With LAK ΔSCF on r2SCAN geometries, we obtain for a random atom in amorphous In-Ga-Zn oxide (In:Ga:Zn = 2:3:1) (defect-free) (remark: not checked against measurements; a learned potential made the glass) a Ga 2p core-level shift (CLS) averaged over 16 sites and referenced to the mean Ga binding energy in the defect-free film of 0.09 eV, a XPS binding-energy shift of Ga 2p from the gallium average in the defect-free film (lowest value among 16 sites) of -0.46 eV, a highest of 16 site-resolved gallium 2p binding-energy shifts, with the gallium mean in the defect-free film taken as zero of 0.48 eV, a 1σ spread of the Ga 2p core-level binding-energy shift over 16 sites of 0.28 eV, a mean Ga 2p binding energy of the 12 sites bound to 4 O minus that of all Ga atoms in the defect-free film of 0.06 eV and a mean Ga 2p binding energy of the 4 sites bound to 5 O minus that of all Ga atoms in the defect-free film of 0.17 eV.